Crystal, Case, Theory, Remark, Nuclear quadrupole coupling constant C_Q of ¹⁷O [MHz], Quadrupolar asymmetry parameter η_Q
reduced-density amorphous InGaZnO4 (ρ = 5.53 g cm⁻³), "O atom (bonded to 1 In and 2 Ga at 1.85 to 2.19 Å), quenched structure 5, no defects", r²SCAN, such values missed their lab check; a learned potential made the glass, 5.28, 0.13